We ran r2SCAN-D4//ωB97X-D3(BJ) on gaseous TiF4 (name: titanium tetrafluoride) and found that its vertical ionization energy is 14.33 eV.
When F_i in monoclinic Ga2O3 is calculated with r2SCAN with HSE06 band edges (remark: a lower state may be missing; such peaks were too low in GaN), the emission peak if radiative (electron capture at charge 0) is 1.11 eV.
We ran PBEsol on r2SCAN+rVV10 geometries on rutile TiO2 with 2 Pb for Ti and 2 O vacancies in 8 formula units (lowest arrangement found, stress-free, space group Cm, the ideal rutile cell's axes a ≤ b) (remark: not checked against measurements; the rutile cell is probably only metastable; the rutile cell is partly reconstructed) and found that its mean Born effective charge of Ti along a is 5.85 e, its mean Born effective charge of Ti along b is 5.85 e, its mean Born effective charge of Ti along c is 5.49 e, its mean Born effective charge of Pb along a is 3.47 e, its mean Born effective charge of Pb along b is 3.47 e and its mean Born effective charge of Pb along c is 3.31 e.
When Si vacancy in ScSi [Cmcm] is calculated with RPBE (remark: the same calculation in r2SCAN missed its lab check on diffusion in compounds), the effective formation energy (stoichiometric crystal at 300 °C) is 1.94 eV.
When an O atom (of a hydroxyl; neighbours Ga at 1.94 Å (which has 4 O), Zn at 2.08 Å (4 O), In at 2.46 Å (5 O); H at 0.979 Å; 0.98 Å from the defect) at interstitial H (charge -1; as a hydroxyl; nearest metals Ga at 2.4 Å, In at 2.4 Å, Zn at 2.4 Å, In at 2.7 Å and Ga at 3.4 Å) in amorphous InGaZnO4 (cooled at 3 K/ps) is calculated with DFT-r2SCAN (remark: not checked against measurements; a learned potential made the glass; metals trap two of the electrons, and in HSE06 such forms are almost never as stable as charge +1; includes a lasting rearrangement of the glass; without the cell's charged background, about 0.2 eV higher per unit of positive charge; with the core hole its sign may differ), the initial-state O 1s binding-energy shift (relative to its element's mean in the defect-free film) is 1.57 eV and the initial-state O 1s binding-energy shift (relative to the same atom without the defect) is 1.39 eV.
When an O atom (bonded to 2 In and 1 Zn at 1.99 to 2.18 Å) in a-In-Zn-O (cation ratio In:Zn = 2:1) (sample 1, generated by quenching, no defect introduced) is calculated with r2SCAN with semicore states (remark: such values missed their lab check; a learned potential made the glass), the quadrupole coupling C_Q of ¹⁷O is -3.46 MHz.
When Mg-doped polar orthorhombic HfO2 (Pca2₁) with Mg on 3.12% of cation sites and charge-compensating vacancies on 1.56% of O sites (ε_biax = -2%, (111) film, one Hf31MgO63 SQS, monodomain, axes: 1 long, 3 along P (P = 0 in fluorite)) is calculated with DFT (LDA) (remark: not checked against measurements), the elastic constant C44 is 92 GPa, the elastic constant C55 is 100 GPa and the elastic constant C66 is 139 GPa.
When an O atom (neighbours Zn at 1.95 Å (which has 5 O), Zn at 1.96 Å (4 O), Zn at 2.07 Å (4 O), In at 2.20 Å (4 O); 3.38 Å from the defect) at an O vacancy (charge 0; the missing O was bonded to 2 In and 2 Zn; nearest metals Zn at 1.7 Å, In at 1.7 Å, In at 2.3 Å, Zn at 3.0 Å and Ga at 3.5 Å) in amorphous oxide with a metal composition of In:Ga:Zn = 1:1:2 is calculated with r2SCAN ΔSCF (remark: not checked against measurements; a learned potential made the glass; the structure isn't a minimum in HSE06), the core-level O 1s binding-energy shift (relative to its element's mean in the defect-free film) is -0.09 eV.